DFT results

KSrBi (P4/nmm, No. 129) | LDA | GH: 6.22 GPa | E_Hill: 16.71 GPa | elastic stiffness constant C11: 30.04 GPa | elastic stiffness constant C12: 5.56 GPa | elastic stiffness constant C13: 15.12 GPa | elastic stiffness constant C33: 30.88 GPa
InAl4P3As2 (Imm2, No. 44) | PET-MAD-S 1.6 (machine-learned potential) | GH: 39.95 GPa | E_Hill: 100.9 GPa | Poisson's ratio from the Hill-averaged bulk and shear moduli: 0.263 | HV (empirical estimate): 6.032 GPa | speed of sound (longitudinal, polycrystalline): 6.005 km s⁻¹ | S-wave velocity of the polycrystalline material: 3.405 km s⁻¹
Hf3ZrN4 (P6_3/mmc, No. 194) | SevenNet-0 (machine-learned potential) | GH: 99.81 GPa | E_Hill: 266.7 GPa | elastic stiffness constant C11: 391.1 GPa | elastic stiffness constant C12: 209.6 GPa | elastic stiffness constant C13: 213.3 GPa | elastic stiffness constant C33: 386.4 GPa
IrInO4 (I4_1md, No. 109) | MACE-MPA-0 (machine-learned potential) | GH: 56.82 GPa | E_Hill: 154.3 GPa | elastic stiffness constant C11: 327.3 GPa | elastic stiffness constant C12: 52.52 GPa | elastic stiffness constant C13: 139.2 GPa | elastic stiffness constant C33: 324.4 GPa
Cs4BeP2 (R-3m, No. 166) | PET-OMAD-S (machine-learned potential) | GH: 6.92 GPa | E_Hill: 18.12 GPa | elastic stiffness constant C11: 26.19 GPa | elastic stiffness constant C12: 12.65 GPa | elastic stiffness constant C13: 7.67 GPa | elastic stiffness constant C33: 33.93 GPa
La6Ag3Au (Amm2, No. 38) | MACE-MPA-0 (machine-learned potential) | GH: 16.84 GPa | E_Hill: 44.14 GPa | highest Γ-point phonon frequency of the simulation cell: 96.26 cm-1 | mixing energy relative to La3Au2 and La3Ag2 in the I4/mmm structure: 0.703 meV/atom | Poisson's ratio from the Hill-averaged bulk and shear moduli: 0.311 | speed of sound (longitudinal, polycrystalline): 2.834 km s⁻¹
LaZr2Sn (Cmcm, No. 63) | PET-OMat-S (machine-learned potential) | GH: 26.42 GPa | E_Hill: 69.33 GPa | Poisson's ratio from the Hill-averaged bulk and shear moduli: 0.312 | speed of sound (longitudinal, polycrystalline): 3.840 km s⁻¹ | S-wave velocity of the polycrystalline material: 2.007 km s⁻¹ | θD from the mean sound velocity: 220.5 K
Na2TaVSe4 (P-6m2, No. 187) | MACE-MPA-0 (machine-learned potential) | GH: 34.30 GPa | E_Hill: 84.96 GPa | elastic stiffness constant C11: 110.9 GPa | elastic stiffness constant C12: 39.79 GPa | elastic stiffness constant C13: 22.30 GPa | elastic stiffness constant C33: 99.88 GPa
BaAgBiTe3 (P2_1/m, No. 11) | PET-OMat-S+D3(BJ) (machine-learned potential) | GH: 16.33 GPa | E_Hill: 41.90 GPa | Poisson's ratio from the Hill-averaged bulk and shear moduli: 0.282 | speed of sound (longitudinal, polycrystalline): 2.788 km s⁻¹ | S-wave velocity of the polycrystalline material: 1.535 km s⁻¹ | θD from the mean sound velocity: 158.2 K
AgIn4AlTe8 (P-42m, No. 111) | PET-OMat-S (machine-learned potential) | GH: 11.28 GPa | E_Hill: 28.55 GPa | elastic stiffness constant C11: 31.74 GPa | elastic stiffness constant C12: 16.38 GPa | elastic stiffness constant C13: 15.10 GPa | elastic stiffness constant C33: 27.26 GPa
ZrTiSn (P4/nmm, No. 129) | PET-OMAD-S (machine-learned potential) | GH: 31.36 GPa | E_Hill: 85.58 GPa | elastic stiffness constant C11: 113.4 GPa | elastic stiffness constant C12: 105.3 GPa | elastic stiffness constant C13: 83.05 GPa | elastic stiffness constant C33: 189.9 GPa
Ba3Zn2Sn3Pb (Cm, No. 8) | PET-OMAD-S (machine-learned potential) | GH: 22.99 GPa | E_Hill: 56.15 GPa | highest Γ-point phonon frequency of the simulation cell: 193.2 cm-1 | mixing energy relative to Ba3Zn2Sn4 and Ba3Zn2Pb4 in the C2/m structure: 7.351 meV/atom | Poisson's ratio from the Hill-averaged bulk and shear moduli: 0.221 | speed of sound (longitudinal, polycrystalline): 3.176 km s⁻¹
SrCd6ZnAg3 (Amm2, No. 38) | PET-OMat-S (machine-learned potential) | GH: 9.35 GPa | E_Hill: 26.40 GPa | highest Γ-point phonon frequency of the simulation cell: 142.7 cm-1 | mixing energy relative to SrCd6Zn4 and SrCd6Ag4 in the P-6m2 structure: -0.489 meV/atom | Poisson's ratio from the Hill-averaged bulk and shear moduli: 0.411 | speed of sound (longitudinal, polycrystalline): 2.865 km s⁻¹
SrB2C2 (I4/mcm, No. 140) | PET-OMAD-S (machine-learned potential) | GH: 94.00 GPa | E_Hill: 228.3 GPa | elastic stiffness constant C11: 384.9 GPa | elastic stiffness constant C12: 178.8 GPa | elastic stiffness constant C13: 29.02 GPa | elastic stiffness constant C33: 151.8 GPa
Ca2SiTe3Se (Amm2) | PBEsol | GH: 17.64 GPa | E_Hill: 44.64 GPa | Poisson's ratio from the Hill-averaged bulk and shear moduli: 0.266 | speed of sound (longitudinal, polycrystalline): 3.585 km s⁻¹ | S-wave velocity of the polycrystalline material: 2.026 km s⁻¹ | θD from the mean sound velocity: 212.5 K
VFe4S4 (I4/m) | MACE-MPA-0 (machine-learned potential) | GH: 27.52 GPa | E_Hill: 69.45 GPa | elastic stiffness constant C11: 73.40 GPa | elastic stiffness constant C12: 51.24 GPa | elastic stiffness constant C13: 18.47 GPa | elastic stiffness constant C33: 114.8 GPa
Zr4Ti3SnO16 (Pmm2, No. 25) | rigid-ion Morse (force field) | GH: 112.1 GPa | E_Hill: 291.6 GPa | highest Γ-point phonon frequency of the simulation cell: 988.2 cm-1 | Poisson's ratio from the Hill-averaged bulk and shear moduli: 0.300 | speed of sound (longitudinal, polycrystalline): 8.754 km s⁻¹ | S-wave velocity of the polycrystalline material: 4.678 km s⁻¹
Ge2TeS3 (C2) | MACE-MPA-0 (machine-learned potential) | GH: 12.60 GPa | E_Hill: 31.49 GPa | highest Γ-point phonon frequency of the simulation cell: 350.8 cm-1 | mixing energy relative to GeS2 and GeTe2 in the I-42d structure: 5.125 meV/atom | Poisson's ratio from the Hill-averaged bulk and shear moduli: 0.250 | speed of sound (longitudinal, polycrystalline): 3.220 km s⁻¹
SrCaSe4 (P4/nbm, No. 125) | SevenNet-l3i5 (machine-learned potential) | GH: 21.01 GPa | E_Hill: 53.49 GPa | elastic stiffness constant C11: 65.26 GPa | elastic stiffness constant C12: 39.69 GPa | elastic stiffness constant C13: 21.08 GPa | elastic stiffness constant C33: 62.34 GPa
CoCu3Al5 (I-4m2) | PET-OMat-S (machine-learned potential) | GH: 21.10 GPa | E_Hill: 59.04 GPa | elastic stiffness constant C11: 137.9 GPa | elastic stiffness constant C12: 71.73 GPa | elastic stiffness constant C13: 81.57 GPa | elastic stiffness constant C33: 134.1 GPa
MnCo3Ga4 (P4/mmm, No. 123) | PET-OMat-S (machine-learned potential) | GH: 65.00 GPa | E_Hill: 170.1 GPa | elastic stiffness constant C11: 234.9 GPa | elastic stiffness constant C12: 91.98 GPa | elastic stiffness constant C13: 127.9 GPa | elastic stiffness constant C33: 170.9 GPa
ZrPtZn (P-62m, No. 189) | PET-OMAD-S (machine-learned potential) | GH: 56.58 GPa | E_Hill: 151.0 GPa | elastic stiffness constant C11: 236.7 GPa | elastic stiffness constant C12: 116.8 GPa | elastic stiffness constant C13: 125.3 GPa | elastic stiffness constant C33: 172.4 GPa
Ni15In4Sn (P4/mmm) | MACE-MPA-0 (machine-learned potential) | GH: 71.75 GPa | E_Hill: 186.6 GPa | elastic stiffness constant C11: 216.9 GPa | elastic stiffness constant C12: 125.4 GPa | elastic stiffness constant C13: 124.6 GPa | elastic stiffness constant C33: 215.3 GPa
Cs2GeBr5I (I4mm, No. 107) | PBEsol | GH: 5.97 GPa | E_Hill: 15.17 GPa | elastic stiffness constant C11: 19.66 GPa | elastic stiffness constant C12: 5.20 GPa | elastic stiffness constant C13: 8.68 GPa | elastic stiffness constant C33: 14.84 GPa
silicon(IV) selenide (SiSe2) (I-42d, No. 122) | r²SCAN | GH: 17.37 GPa | E_Hill: 42.23 GPa | Poisson's ratio from the Hill-averaged bulk and shear moduli: 0.215 | speed of sound (longitudinal, polycrystalline): 3.507 km s⁻¹ | S-wave velocity of the polycrystalline material: 2.112 km s⁻¹ | θD from the mean sound velocity: 233.4 K
TaV3Ir2Co4 (Amm2) | PET-OMat-S (machine-learned potential) | GH: 85.55 GPa | E_Hill: 228.6 GPa | highest Γ-point phonon frequency of the simulation cell: 327.8 cm-1 | mixing energy relative to Ta2IrCo2 and V2IrCo2 in the P4/mbm structure: 14.54 meV/atom | Poisson's ratio from the Hill-averaged bulk and shear moduli: 0.336 | speed of sound (longitudinal, polycrystalline): 5.295 km s⁻¹
CaY2Te3 (P-3m1, No. 164) | SevenNet-0 (machine-learned potential) | GH: 12.89 GPa | E_Hill: 34.95 GPa | elastic stiffness constant C11: 59.43 GPa | elastic stiffness constant C12: 25.89 GPa | elastic stiffness constant C13: 37.12 GPa | elastic stiffness constant C33: 45.88 GPa
CoPdNi3 (R3m, No. 160) | EAM (force field) | GH: 61.14 GPa | E_Hill: 162.9 GPa | elastic stiffness constant C11: 267.2 GPa | elastic stiffness constant C12: 121.8 GPa | elastic stiffness constant C13: 99.95 GPa | elastic stiffness constant C33: 277.7 GPa
ScTi2Ru3 (P4/mmm, No. 123) | PET-MAD-S 1.6 (machine-learned potential) | GH: 81.59 GPa | E_Hill: 209.3 GPa | elastic stiffness constant C11: 366.8 GPa | elastic stiffness constant C12: 65.50 GPa | elastic stiffness constant C13: 59.30 GPa | elastic stiffness constant C33: 343.9 GPa
MgZnHg4Se6 (Cm, No. 8) | N12 | GH: 16.80 GPa | E_Hill: 45.14 GPa | highest Γ-point phonon frequency of the simulation cell: 274.9 cm-1 | mixing energy relative to MgHg2Se3 and ZnHg2Se3 in the Imm2 structure: 0.912 meV/atom | Poisson's ratio from the Hill-averaged bulk and shear moduli: 0.344 | speed of sound (longitudinal, polycrystalline): 3.208 km s⁻¹
Sr3Bi2 (R-3) | PET-OMat-S (machine-learned potential) | GH: 15.14 GPa | E_Hill: 37.81 GPa | elastic stiffness constant C11: 49.36 GPa | elastic stiffness constant C12: 19.07 GPa | elastic stiffness constant C13: 13.27 GPa | elastic stiffness constant C33: 38.48 GPa
Mn2CoNi (I-4m2, No. 119) | MEAM (force field) | GH: 57.76 GPa | E_Hill: 155.1 GPa | elastic stiffness constant C11: 217.5 GPa | elastic stiffness constant C12: 140.7 GPa | elastic stiffness constant C13: 136.1 GPa | elastic stiffness constant C33: 218.8 GPa